| Crystal | Symmetry | System | Functional | E − E(Pm order, 33% unlike pairs) [meV atom⁻¹] |
|---|---|---|---|---|
| GaAl3N4 | Pm, monoclinic | Pm-ordered, unlike-pair fraction 42% | DFT-PBEsol | 0.185 |